Simulation summary

monoclinic YGa$_{2}$AlAs$_{4}$ (Pm, no. 6) / PBEsol / average distance from the As site to its first coordination shell: 2.536 Å